PET-OMat-S (machine-learned potential) gives FeGeSi (space group Cmmm, No. 65) (-2% biaxial strain in the (001) plane) an energy relative to the unstrained cell of 11.67 meV/atom and a mean in-plane stress, positive in tension of -7.114 GPa.

PET-OMAD-S+D3(BJ) (machine-learned potential) predicts that barium titanium oxide (BaTiO₃) (space group C222₁, No. 20) (+1.6% biaxial strain in the (001) plane) has an energy relative to the unstrained cell of 5.752 meV/atom and a mean in-plane stress, positive in tension of 4.399 GPa.

MEAM (force field) gives Ni₆FeMn (space group P4/mmm, No. 123) (+1.6% uniaxial strain along [001]) an energy relative to the unstrained cell of 1.449 meV/atom and a uniaxial stress, positive in tension of 2.602 GPa.

EAM (force field) gives CuNi₂Co (space group P4mm, No. 99) (-1% biaxial strain in the (001) plane) an energy relative to the unstrained cell of 1.413 meV/atom and a mean in-plane stress, positive in tension of -2.076 GPa.

LDA predicts that Sn₂Zn₂Ti₂Zr (space group Fmmm, No. 69) (-3% biaxial strain in the (010) plane) has an energy relative to the unstrained cell of 29.77 meV/atom and a mean in-plane stress, positive in tension of -9.667 GPa.

SevenNet-l3i5+D3(BJ) (machine-learned potential) gives ordered AlP₀.₅As₀.₅ (space group R3m, No. 160) (-1.5% uniaxial strain along [11-20]) an energy relative to the unstrained cell of 1.529 meV/atom and a uniaxial stress, positive in tension of -1.528 GPa.

PBE+D3(BJ) gives ordered InSe₀.₇₅S₀.₂₅ (space group P3m1, No. 156) (-1.2% biaxial strain in the (0001) plane) an energy relative to the unstrained cell of 2.075 meV/atom and a mean in-plane stress, positive in tension of -0.975 GPa.

PET-OMat-S (machine-learned potential) predicts that YLiSi (space group P-62m) (-3.6% biaxial strain in the (0001) plane, other dimensions held) has an energy relative to the unstrained cell of 22.55 meV/atom and a mean in-plane stress, positive in tension of -5.350 GPa.

MACE-MPA-0 (machine-learned potential) predicts that GaP (space group R-3m) (+1.5% biaxial strain in the (0001) plane, other dimensions held) has an energy relative to the unstrained cell of 5.503 meV/atom and a mean in-plane stress, positive in tension of 2.670 GPa.

PBEsol+D3(BJ) gives Mg3ZnO4 (space group Cmmm) (-3% biaxial strain in the (001) plane) an energy relative to the unstrained cell of 21.00 meV/atom and a mean in-plane stress, positive in tension of -12.41 GPa.

GFN1-xTB (tight binding) gives Al₂Ga₅P₂As₅ (space group R3m, No. 160) (+1.5% uniaxial strain along [1-100]) an energy relative to the unstrained cell of 1.358 meV/atom and a uniaxial stress, positive in tension of 1.277 GPa.

GFN1-xTB (tight binding) predicts that MoW₂S₃Se₃ (space group Cm, No. 8) (+1.5% biaxial strain in the (001) plane, other dimensions held) has an energy relative to the unstrained cell of 5.099 meV/atom and a mean in-plane stress, positive in tension of 2.933 GPa.